First-principles data

compound, space group, method, calculated band gap [eV]
MgPdCuSi, F-43m, r2SCAN, 0.00
Cu6TaTi2, No. 191, r2SCAN, 0.00